Within RPBE, diffusion of the pair of substitutional W and a vacancy on Si sites along the (011) twin boundary in MnP-type NiSi (remark: not checked against measurements) is found to have a segregation energy from the same defect in bulk NiSi (negative if bound) of -0.58 eV.